Calculated properties

The neutral Ca vacancy in CaPd<sub>2</sub>O<sub>4</sub> in I4<sub>1</sub>/a (28-atom simulation cell, with respect to the elemental phases) was studied in PBEsol (remark: doubtful: it relaxed to a cell whose proportions differ from the given one's by over 8%), where its formation enthalpy equals 9.02 eV.
The neutral Hf vacancy in Hf<sub>2</sub>RuGe<sub>2</sub> in P4/mbm (30-atom simulation cell, with respect to the elemental phases) was studied in r²SCAN+SOC (remark: doubtful: it includes the strain energy of another functional's geometry), where its formation enthalpy equals 2.90 eV.
Within PBEsol, Rb<sub>2</sub>LiTiCl<sub>6</sub>(10-10) in P-3m1 (6.0 Å thick film) is found to have a maximum site-projected spin moment of 0.818 Bohr magnetons.
ordered Si<sub>0.5</sub>Ge<sub>0.5</sub> in R3 was studied in r²SCAN, where its lattice parameter a equals 6.764 angstrom and its lattice constant c equals 19.38 angstrom.
Within PET-MAD-S 1.6 (machine-learned potential), CsAgBr<sub>2</sub>(100) in P4/nmm (10.4 Å thick film) is found to have a γ<sub>surf</sub> of 0.18 J/m2.
Within PET-OMAD-S (machine-learned potential), TiTaSi in I4/mmm is found to have a volume of 16.3 Å^3/atom.
potassium fluoride(110) in Pm-3m (11.2 Å thick film) was studied in PBEsol, where its electron affinity χ equals 0.69 eV.
Within HSE06, In<sub>2</sub>GaBAs<sub>4</sub> in Pmm2 is found to have a calculated width of the largest electronic gap close to E<sub>F</sub> of 0.536 eV and a calculated E<sub>gap</sub> (HOMO-LUMO) of 0.536 eV.
Ti-site Zr (site 1 of 2) in hexagonal barium titanate in P6<sub>3</sub>/mmc (substitution level 1/6) was studied in PBEsol, where its substitutional energy equals -0.73 eV.
La<sub>2</sub>CoSi(11-20) in R3m (4.0 Å thick film) was studied in HSE06, where its density of states within about 0.2 eV of the Fermi energy equals 0.536 states/eV per atom.
FeCoSi(010) in Pnma (5.6 Å thick film) was studied in PBEsol, where its density of states within about 0.2 eV of the Fermi energy equals 0.871 states/eV per atom, its spin polarisation in the vicinity of the Fermi level equals -33.54 % and its maximum site-projected spin moment equals 2.401 Bohr magnetons.
fluorite-type platinum dialuminide(311) (10.7 Å thick film) was studied in HSE06, where its calculated bandgap energy equals 0.00 eV. As measured, bulk PtAl2 (Fm-3m) has a band gap of 0 eV (a metal, no gap).
double perovskite LiLa<sub>2</sub>NbO<sub>6</sub>(010) (5.8 Å thick film) was studied in PBEsol, where its γ<sub>surf</sub> equals 1.02 J/m2.
Within PBEsol+SOC, Au<sub>2</sub>Cu<sub>3</sub>(0001) in R-3m (10.7 Å thick film) (remark: doubtful) is found to have a WF of 4.74 eV.
Within SevenNet-0 (machine-learned potential), Ba<sub>3</sub>In<sub>2</sub>AsP<sub>3</sub> in Cm is found to have a transverse sound velocity v<sub>t</sub> of the polycrystalline aggregate of 1.433 km s⁻¹ and a Debye temperature from elastic constants of 152.2 K.
The neutral C vacancy (site 4 of 6) in Al<sub>4</sub>HfZr<sub>2</sub>C<sub>6</sub> in R3m (52-atom simulation cell, with respect to the elemental phases) was studied in r²SCAN, where its formation enthalpy equals 2.01 eV.
Within r²SCAN, the (100) surface of Ra2TeF2 in I4/mmm (8.9 Å film) is found to have an electron affinity χ of 1.52 eV.
Within MACE-MPA-0 (machine-learned potential), LaPtRhGe<sub>2</sub> in P4/nmm is found to have a bulk modulus K of 113 GPa.
Sb<sub>3</sub>SeS<sub>2</sub> in P1 was studied in r²SCAN+D3(BJ) (remark: doubtful: it includes the strain energy of another functional's geometry), where its ΔH<sub>mix</sub> relative to SbSe (Imm2) and SbS (Imm2) equals 3.214 meV atom⁻¹.
Within PET-OMat-S (machine-learned potential), Tb<sub>2</sub>Co<sub>2</sub>Al in Immm is found to have a volume of 18.6 Å^3/atom.
Within LDA+U+SOC, Gd<sub>3</sub>CuO<sub>6</sub> in P-1 is found to have a net spin moment of 2.08 μ_B/atom.
Within r²SCAN, V<sub>3</sub>Mn<sub>2</sub>Co(110) in P4/mmm (8.1 Å thick film) (remark: doubtful) is found to have a calculated bandgap energy of 0.00 eV.
Within PBEsol, the neutral Pt vacancy in Hf<sub>6</sub>PtSn in Pm-3 (calculated in a cell of 32 atoms) is found to have a density of states within about 0.4 eV of the Fermi energy of 0.947 states/eV per atom.
Neutral antisite Si on the Mn sublattice (site 2 of 4) in Mn<sub>13</sub>Si<sub>3</sub> in Pm-3m (calculated in a cell of 32 atoms) was studied in OFR2 (remark: doubtful), where its density of states within about 0.4 eV of the Fermi energy equals 0.831 states/eV per atom, its spin polarisation in the vicinity of the Fermi level equals 74.88 %, its total magnetic moment per cell equals 11 Bohr magnetons and its maximum site-projected spin moment equals 2.402 Bohr magnetons.